DFT results

* triclinic Na24LaEr7Br48 (P-1, No. 2): r2SCAN+rVV10 (remark: 4f moments left out) magnetic moment 0.00 μB/atom
* Ge3Te2S (P3m1): r2SCAN+rVV10 shear modulus 24 GPa, Young's modulus 59 GPa
* hexagonal YCo3B2(11-21) surface (P6/mmm, No. 191), spin-paired calculation: RPBE work function 3.80 eV
* cubic Sc3SbTe3 (I4132, No. 214), F interstitial (F_{i}): r2SCAN+rVV10 binding energy of one added F atom 2.72 eV, volume that one added F atom takes up 21.0 Å³, change of the cell's net moment with one F atom added 0.00 μB
* CaCu3Al2 (P6/mmm): r²SCAN bulk modulus 92 GPa
* RhO2 (P42/mnm): r²SCAN density 7.18 g/cm³, energy above competing phases -211 meV/atom, cohesive energy 4.65 eV/atom, states at Fermi level 0.43 per eV per atom [experiment: density 7.2 g/cm³]
* cubic Y3BCl3 (I4132, No. 214): r²SCAN bulk modulus 47 GPa
* Mn3Co4Ge (I4/mmm), neutral Co vacancy: r²SCAN change of the net moment by a vacancy 2.17 μB
* X2 phase YSO: r²SCAN density 4.43 g/cm³, energy above competing phases -36 meV/atom, cohesive energy 7.04 eV/atom [experiment: density 4.44 g/cm³ (single crystal, X-ray density, X-ray diffraction)]
* monoclinic MnB2O4 (P21/c, No. 14), neutral missing O atom (V_{O}): r2SCAN+U change of the net moment by a vacancy 0.00 μB
* tetragonal Ti5NbMn4 (P4/mmm, No. 123), spin-paired calculation: r²SCAN volume 13.9 Å³/atom
* monoclinic lithium tetrafluoroaluminate (LiAlF4) (P21/c, No. 14): r2SCAN+rVV10 formation energy -3.69 eV/atom